Calculated properties

DD-PBE0 on HSE06 geometries predicts that a Zn substitutional on Al neighboring a Zr substitutional on Al in alpha-alumina (R3̄c, No. 167) (charge -1, spin 1/2, about C1 symmetry, nucleus: Al with 6 O at 1.85 to 2.01 Å, 3.52 Å from the atom with the most spin) (remark: the isotropic part lacks core polarization) has an a_iso(²⁷Al) of 22.2 MHz and a b(²⁷Al) = (A_∥ − A_iso)/2 of 1.31 MHz. DD-PBE0 on HSE06 geometries gives a Ti substitutional on Al neighboring a Zr substitutional on Al in aluminum nitride (AlN) (charge -1, spin 1/2, about Cs symmetry, nucleus: Al with 4 N at 1.85 to 1.91 Å, 4.08 Å from the atom with the most spin, mean of 2 alike) (remark: the ground state is unsure; the isotropic part lacks core polarization) an a_iso(²⁷Al) of -9.59 MHz and a b(²⁷Al) = (A_∥ − A_iso)/2 of 1.44 MHz.